Computed values

Task: estimate the DFT (r2SCAN) result for WCo (space group P63/mmc).
Answer: volume 13 Å³ per atom

Task: estimate the r2SCAN shifted to the HSE06 gap result for monocalcium gallate (space group Pna21).
Answer: refractive index at 589 nm (along a) 1.80, refractive index at 589 nm (along b) 1.77 and refractive index at 589 nm (along c) 1.80
Experiment gives CaGa2O4 (phase not stated) a refractive index of 1.751 (at 589 nm, least principal value) and a refractive index of 1.778 (at 589 nm, greatest principal value).

Task: estimate the r2SCAN+rVV10 result for C26H24MnN6O2S2 (space group P-1).
Answer: electrons per atom (filled shells, C 2p) 2.7, band centre from the valence band top (filled shells, C 2p) -5.99 eV, electrons per atom (filled shells, O 2p) 4.6, band centre from the valence band top (filled shells, O 2p) -4.56 eV, electrons per atom (filled shells, S 3p) 4.3 and band centre from the valence band top (filled shells, S 3p) -3.25 eV

Task: estimate the DFT (r2SCAN) result for YCuZnIn (space group F-43m).
Answer: reflectance (450 nm) 57 %, reflectance (550 nm) 62 %, reflectance (633 nm) 61 % and reflectance (650 nm) 61 %

Q: What does DFT (r2SCAN) give for Pd7Al2Sn (space group I4/mmm)?
A: The states at Fermi level with spin-orbit coupling is 0.26 per eV per atom.

Task: estimate the r2SCAN+rVV10 result for Cs3Tl2Cl9 (space group R-3c).
Answer: bulk over shear modulus 1.93, longitudinal sound speed 2.65 km/s, transverse sound speed 1.47 km/s, mean sound speed 1.63 km/s, Debye temperature 156 K and minimum lattice thermal conductivity 0.32 W/(m K)

Task: estimate the r2SCAN+rVV10 result for C14H16N2O2S (space group P-1).
Answer: hole mass (at 8° from a) 7.3 m_e, hole mass (at 11° from the normal to the ac plane) 20 m_e and hole mass (at 10° from c) 34 m_e

Task: estimate the DFT (r2SCAN) result for ZnGa5 (space group P4/mmm).
Answer: absorption of a small sphere in water (400 to 700 nm) 1.8 μm²/μm³ and absorption of a small sphere in water (700 to 1350 nm) 0.61 μm²/μm³

Q: What does r2SCAN+SOC give for AgNb4O9(AsO4) (space group Cmcm)?
A: The valence spin splitting is 0.00 meV, the valence spin splitting coefficient α is 0.00 eV Å, the conduction spin splitting is 0.00 meV and the conduction spin splitting coefficient α is 0.00 eV Å.

Q: What does r2SCAN+rVV10 give for In3PS3 (space group Pmn21)?
A: The elastic constant (C44) is 18.2 GPa, the elastic constant (C55) is 25.3 GPa and the elastic constant (C66) is 4.3 GPa.

Q: What does r2SCAN shifted to the HSE06 gap give for cesium strontium trifluoride (space group R-3c)?
A: The onset of direct absorption at 1 per μm is 8.53 eV, the calculated onset above band gap is 0.05 eV, the onset of direct absorption at 10 per μm is 9.45 eV, the direct absorption at 589 nm is 0.00 per μm and the efficiency of an ideal solar cell 0.5 μm thick by direct absorption is 0.0 %.

Q: What does r2SCAN+rVV10 give for C4H11GaN2S2 (space group P21/c)?
A: The mean electron effective mass is 2.90 electron masses.